First-principles data

HISS run on Mg-Sc-Pd-Zn compound Mg5ScPd3Zn3 [No. 44] (remark: doubtful: it includes the strain energy of another functional's geometry) finished: ΔE_mix vs. Fm-3m Sc2PdZn and Fm-3m Mg2PdZn = 11.97 meV per atom